crystal	case	functional	remark	result
low-cristobalite SiO2(101) with 4.9 single silanol groups per square nanometre	reaction O-WCl4* + H2S → O-WCl3(SH)* + HCl (co-reactant's ligand exchange; following O-H* + WCl5 → O-WCl4* + HCl; the grafted W is bonded to one O and one OH of the surface), 1.63 nm² cell	r2SCAN+rVV10	this method missed its lab check on barriers; the saddle may be that of another motion	activation barrier (from the adsorbed state) 0.76 eV; transition-state energy (relative to the separated reactants) -0.11 eV; reverse barrier (from the adsorbed products) 0.01 eV; overall barrier (largest rise from any state to a later one, desorption included) 0.94 eV
Si(111) with a monolayer of H (one on each outermost Si atom)	etch step (*Si)3SiI + HI(g) → (*Si)2SiI2 + *SiH (HI breaking the Si-Si back bond), 1.15 nm² cell	HSE06-D3(BJ)//r2SCAN+rVV10 with a ωB97M-V cluster correction	r2SCAN+rVV10 missed its lab check on barriers	activation barrier (from the adsorbed state) 2.13 eV; transition-state energy (relative to the separated reactants) 1.90 eV; reverse barrier 1.31 eV; overall barrier (largest rise from any state to a later one) 2.13 eV
otherwise unpassivated Ge(001)-(2×1)	reaction SiH2Cl* → SiHCl* + H* (decomposition of an adsorbed fragment; the group's H moves to a surface Ge atom that is three or more bonds from its site, and its Si atom bonds to a surface Ge atom that is two bonds from its site) at the two atoms of one dimer (Ge-SiH2Cl and Ge-Cl), 2.56 nm² cell	HSE06-D3(BJ)//r2SCAN+rVV10	r2SCAN+rVV10 missed its lab check on barriers; a higher saddle may lie on the way; a state with two lone dangling bonds may have a lower, spin-polarized form; other bonds change too; the reference surface relaxed to a lower form	activation barrier 1.44 eV; reverse barrier 0.94 eV
amorphous SiO2 containing one OH for every six silicon atoms (simulated as Si36O75H6)	reaction Si-O + CH3OH → Si-OCH3 + H-O of one molecule with one Si-O bond, at one 1.63 Å bond picked for a low transition state, with the attacked Si bonded to 4 O, and the leaving O to 2 Si at an angle of 136° to the bond	rev-vdW-DF2 on r2SCAN+rVV10 geometries	barely checked against measurements; the glass is a bond-switching model; other bonds change too; probably about 0.2 eV too low, to judge by coupled cluster on molecules	activation barrier (from the molecule's lowest state beside the bond) 0.63 eV
a-Si3N4 with 4.3 NH2/nm² and 4.3 NH/nm²	etch step (*N)2SiF2 + HCl(g) → (*N)SiClF2 + *NH (HCl breaking the Si-N back bond; once the site has reacted with 1 HF), at the Si that starts bonded to F at 1.59, F at 1.60, N at 1.71 and N at 1.73 Å, whose 1.71 Å bond breaks, 1.16 nm² cell	RPBE//r2SCAN+rVV10	r2SCAN+rVV10 missed its lab check on barriers; a higher saddle may lie on the way; a proton is already shared or passed in the adsorbed state; its edge-sharing tetrahedra may be unusually reactive; one patch of a glass that a learned potential made; one site of one small amorphous model; the saddle covers only a later part of the step; the saddle may be that of another motion; the surface is metastable, as it has a lower form	activation barrier (from the adsorbed state) 1.45 eV
otherwise H-covered Si(001)-2×1	reaction F* + H* → HF(g) (recombinative desorption) at facing atoms of two dimer rows (Ge-F and Ge-H), 2.36 nm² cell	r2SCAN+rVV10	this method missed its lab check on barriers; a state with two lone dangling bonds may have a lower, spin-polarized form	activation barrier 2.09 eV; reverse barrier (from the adsorbed products) 0.19 eV; overall barrier (largest rise from any state to a later one, desorption included) 2.10 eV
clean silicon (001) 2×1 surface under an equibiaxial in-plane strain of −3.0%	reaction S (adatom) + Si (top layer) → S (top layer) + Si (adatom) (an adatom's exchange into the top layer), 2.22 nm² cell	rev-vdW-DF2//r2SCAN+rVV10	not checked against measurements	activation barrier (largest rise from a minimum to a saddle) 1.41 eV; reverse barrier (largest rise from a minimum to a saddle) 0.89 eV
fluorinated m-ZrO2(-111) at 18.0 F/nm²	etch step HBr(g) → Br (on 1 Zr) + H (on 1 O), with the surface's Zr-F and Zr-F formed, and O-Zr and Zr-F parted (HBr splitting its H-Br bond, starting over Zr and O), 1.33 nm² cell	rev-vdW-DF2//r2SCAN+rVV10	not checked against measurements; a higher saddle may lie on the way; a lower path may exist; the saddle covers only a later part of the step; the surface is metastable, as it has a lower form	activation barrier (from the adsorbed state) 0.94 eV; transition-state energy (relative to the separated reactants) 0.65 eV; overall barrier (largest rise from any state to a later one) 0.94 eV
hydroxylated α-phase Al2O3(0001) at 15.3 bridging OH per nm²	reaction OH* + H2O2 → OOH* + H2O (surface group's replacement), 1.37 nm² cell	HSE06-D3(BJ)//r2SCAN+rVV10	not checked against measurements; a lower path may exist; the product isn't quite the equation's	activation barrier (from the adsorbed state) 2.92 eV; transition-state energy (relative to the separated reactants) 2.16 eV; reverse barrier (from the adsorbed products) 0.82 eV
otherwise clean InP(110)	reaction CH3* + H* → CH4(g) (recombinative desorption) at two top atoms that face each other across a trough (In-CH3 and P-H), 1.47 nm² cell	HSE06-D3(BJ)//r2SCAN+rVV10	r2SCAN+rVV10 missed its lab check on barriers	activation barrier 1.14 eV; reverse barrier (from the adsorbed products) 1.81 eV
hydroxylated anatase TiO2(001), with 4.7 terminal OH per nm²	reaction O-H* + AlMe2(OiPr) → O-AlMe(OiPr)* + CH4 (first ligand exchange), 1.28 nm² cell	ωB97M-V//r2SCAN+rVV10	r2SCAN+rVV10 missed its lab check on barriers; a barrierless path may exist	activation barrier (from the adsorbed state) 0.92 eV; transition-state energy (relative to the separated reactants) -1.40 eV; reverse barrier (from the adsorbed products) 1.80 eV
HfO2 (amorphous, OH coverage 6.7 nm⁻²)	reaction O-ZrCl3* + H2O → O-ZrCl2(OH)* + HCl (co-reactant's ligand exchange; following O-H* + ZrCl4 → O-ZrCl3* + HCl; the grafted Zr is bonded to one O and one OH of the surface), 1.19 nm² cell	rev-vdW-DF2//r2SCAN+rVV10	r2SCAN+rVV10 missed its lab check on barriers; a higher saddle may lie on the way; one patch of a glass that a learned potential made; the barrier may be largely the molecule's release from another site; the saddle may be that of another motion	activation barrier (from the adsorbed state) 1.10 eV; transition-state energy (relative to the separated reactants) 0.12 eV; reverse barrier (from the adsorbed products) 0.15 eV; overall barrier (largest rise from any state to a later one, desorption included) 1.34 eV
Nb2O5 (amorphous)	reaction Nb-O + HF → Nb-F + H-O of one molecule with one Nb-O bond, at one 1.9 Å bond picked as typical, with the attacked Nb bonded to 6 O, and the leaving O to 3 Nb at angles of 106° and 131° to the bond	rev-vdW-DF2 on r2SCAN+rVV10 geometries	barely checked against measurements; a learned potential made the glass; other bonds change too; probably about 0.2 eV too low, to judge by coupled cluster on molecules; the search is unsure in glasses with a metal; includes the molecule's move from another atom, where it may react more easily; the attacked bond doesn't fully break	activation barrier (from the molecule's lowest state beside the bond) 0.58 eV
5-coordinated surface site of GaF3 (01-12)	ligand transfer F* + HCOOH → HCOO* + HF, which hands HCOO to a top Ga atom (originally bonded to 5 F), 2.01 nm² cell	ωB97M-V//r2SCAN+rVV10	r2SCAN+rVV10 missed its lab check on barriers; a lower path may exist	activation barrier (from the adsorbed state) 1.33 eV; transition-state energy (relative to the separated reactants) -0.57 eV; reverse barrier (from the adsorbed products) 1.90 eV; overall barrier (largest rise from any state to a later one, desorption included) 1.33 eV
GaAs(100)-(2×2), ending in As dimers with one H each	etch step *Ga + *AsH + HF(g) + NH3(g) → *Ga-F + *AsH-H + NH3(g) (HF splitting its H-F bond over Ga and AsH, with NH3 as the proton's relay), 1.28 nm² cell	HSE06-D3(BJ)//r2SCAN+rVV10	not checked against measurements; a higher saddle may lie on the way; a lower path may exist; the saddle covers only a later part of the step	activation barrier (from the adsorbed state) 1.13 eV; transition-state energy (relative to the separated reactants) 0.07 eV
SnO2 (amorphous)	reaction Sn-O + NH3 → Sn-NH2 + H-O of one molecule with one Sn-O bond, at one 2.12 Å bond picked as typical, with the attacked Sn bonded to 6 O, and the leaving O to 4 Sn at angles of 95°, 100° and 117° to the bond	rev-vdW-DF2 on r2SCAN+rVV10 geometries	barely checked against measurements; a learned potential made the glass; other bonds change too; probably about 0.2 eV too low, to judge by coupled cluster on molecules; the search is unsure in glasses with a metal; includes the molecule's move from another atom, where it may react more easily	activation barrier (from the molecule's lowest state beside the bond) 1.08 eV